Simulation summary

Li4IrCu [P6/mmm] | r2SCAN | calculated density: 6.05 g/cm3 | cohesive energy: 2.96 eV atom⁻¹ | density of states at the Fermi energy: 0.232 per eV per atom